DFT (PBEsol) gives GeSiO$_4$ [P2$_1$, monoclinic] (pressurized to 6 GPa) an effective mass of electrons of 0.48 m₀.
mBJ gives HfZrTi$_2$O$_8$ [Imm2, orthorhombic] (remark: doubtful) an effective mass of electrons of 1.11 m₀.
DFT (LDA) predicts that LiCdF$_3$ [Pm-3m, cubic] has an effective mass of electrons of 0.50 m₀.
DFT (LDA) predicts that ZrWO5 [I4mm] (at 10 GPa) (remark: doubtful) has an effective mass of electrons of 0.40 m₀.
DFT (r2SCAN) predicts that SnGeSiN$_4$ [Cm, monoclinic] has an effective mass of electrons of 0.28 m₀.
LDA (VWN) gives CuBiBr$_2$I$_2$ [P2/m, monoclinic] (remark: doubtful: the gap is so narrow that the bands may be inverted) an effective mass of electrons of 0.41 m₀.
DFT (r2SCAN) predicts that reidite (ZrSiO$_4$) [I4$_1$/a, tetragonal] has an effective mass of electrons of 3.80 m₀.
WC gives RbAgO [I4/mmm, tetragonal] ((100)-plane biaxial strain: -0.5%) an effective mass of electrons of 0.51 m₀.
DFT (PBEsol) predicts that Mg2ZnO3 [P-3m1] (+3% uniaxial strain along [0001]) has an effective mass of electrons of 0.28 m₀.
DFT (PBEsol) predicts that Fe2Se3O9 [P63/m] (+3% uniaxial strain along [0001], other dimensions held) (remark: not the ground state) has an effective mass of electrons of 1.74 m₀.
DFT (PBEsol) gives W2MoO9 [Cmmm] (-1.5% biaxial strain in the (010) plane) (remark: doubtful: the gap is so narrow that the bands may be inverted) an effective mass of electrons of 0.22 m₀.
DFT (PBEsol) predicts that Ag$_5$SbS$_4$ [Cmc2$_1$, orthorhombic] ((010)-plane biaxial strain: -1%) has an effective mass of electrons of 0.48 m₀.
DFT (r2SCAN) predicts that O3-NaRhO2 [R-3m] has an effective mass of electrons of 0.90 m₀.
DFT (PBE) predicts that SnPN3 [Amm2] (remark: doubtful) has an effective mass of electrons of 0.50 m₀.
WC predicts that SiO$_2$ [Ima2, orthorhombic] has an effective mass of electrons of 0.61 m₀. Measurements on SiO2 (amorphous) find an electron mass of 0.5 m_e (film, tunnelling effective mass, thermally grown thin oxide, Fowler-Nordheim tunnelling).
SCAN predicts that In3GaO6 [R3] has an effective mass of electrons of 0.18 m₀.
GLLB-SC predicts that GaBN$_2$ [P3m1, trigonal] has an effective mass of electrons of 0.47 m₀.
DFT (PBEsol) gives Mg$_2$Pb$_3$S$_4$Se [Imm2, orthorhombic] ((001)-plane biaxial strain: +1%) an effective mass of electrons of 0.25 m₀.
DFT (PBEsol) gives MgPb$_3$Zn$_2$Te$_6$ [P3m1, trigonal] an effective mass of electrons of 0.58 m₀.
BLYP predicts that Zn$_5$HgTe$_6$ [P3m1, trigonal] has an effective mass of electrons of 0.07 m₀.
DFT (PBEsol) predicts that LiAgIn$_2$Te$_4$ [I-4, tetragonal] has an effective mass of electrons of 0.10 m₀.
mBJ gives Cd$_5$Se$_4$Te [I-4m2, tetragonal] an effective mass of electrons of 0.16 m₀.
DFT (PBE) gives CuAu-ordered GaAlAs$_2$ an effective mass of electrons of 0.06 m₀.
DFT (PBE) predicts that Sc2O3 [Pbcn] (on the lattice of Y2O3) has an effective mass of electrons of 1.86 m₀.
DFT (r2SCAN) gives HfZrO$_4$ [P-4m2, tetragonal] an effective mass of electrons of 0.89 m₀.
DFT (PBE) gives BeCd$_3$S$_2$Se$_2$ [P3m1, trigonal] ((11-20)-plane biaxial strain: +1%) an effective mass of electrons of 0.13 m₀.
GLLB-SC predicts that Zn$_6$S$_5$Se [P3m1, trigonal] ((0001)-plane biaxial strain: +1.5%) has an effective mass of electrons of 0.19 m₀.
AM05 predicts that Rb2Sn2O3 [R-3m] (+0.5% biaxial strain in the (0001) plane) (remark: doubtful: the differences between the cells may be largely numerical noise or rounding) has an effective mass of electrons of 0.34 m₀.
DFT (PBEsol) gives Cd2ZnS2Se [Imm2] an effective mass of electrons of 0.10 m₀.
DFT (LDA) predicts that a 2D sheet of ZrSn$_3$S$_8$ (-2.4% in-plane biaxial strain) has an effective mass of electrons of 0.33 m₀.
DFT (r2SCAN) predicts that Ba$_2$ScNbO$_6$ [Pmm2, orthorhombic] has an effective mass of electrons of 0.98 m₀.
DFT (LDA) gives HfZr4O10 [I4/m] (-0.75% biaxial strain in the (001) plane) an effective mass of electrons of 0.74 m₀.